Crystal  Symmetry  Method  Modulus of rigidity [GPa]  E [GPa]  measured
RbNdO2  R-3m, No. 166  DFT-r2SCAN  43  110  -
Ca3PbSnAs2Se2  P-3m1, No. 164  r2SCAN+rVV10  32  77  -
Ba4Mn3Hf(PO4)8  C2/m, No. 12  r2SCAN+U  47  116  -
half-Heusler ZrPtSn  -  DFT-r2SCAN  71  182  -
Ag3SiTe3  P-3, No. 147  r2SCAN+rVV10  13  34  -
L21 Pd2MnIn  -  DFT-r2SCAN  34  95  -
Cs2RbLuH6  Fm-3m  DFT-r2SCAN  11  28  -
Cs2TiCl4  C2/c, No. 15  r2SCAN+U  8  21  -
Ba2ScIr2O2  I4/mmm, No. 139  DFT-r2SCAN  33  87  -
As2O3 (diarsenic trioxide)  P21, No. 4  r2SCAN+rVV10  14  34  As2O3 (amorphous): shear modulus 4.5 GPa, Young's modulus 11.9 GPa
SrCu2GeSe4  P3121, No. 152  r2SCAN+rVV10  26  67  -
Ca6Au2Si9  Fmmm  DFT-r2SCAN  46  113  -
LiYGe  Pnma, No. 62  DFT-r2SCAN  48  114  -
Co4Rh5Zn  P4/mmm, No. 123  DFT-r2SCAN  77  205  -
Mo2OsIrN  Pmma, No. 51  DFT-r2SCAN  206  519  -
ThHfSi2O8  C2/c, No. 15  DFT-r2SCAN  80  212  -